Al$_3$NiPt (space group P3m1)
functional: PBE
lowest optical phonon frequency at Γ (imaginary shown as negative): 140.9 cm^-1

zinc blende indium mononitride, (1 1 0) surface plane, thickness t = 7.1 Å
functional: PBE
avg. NN distance r$_{NN}$: 2.130 Å
film thickness (nucleus to nucleus): 5.461 Å
closest atom–atom distance: 2.088 Å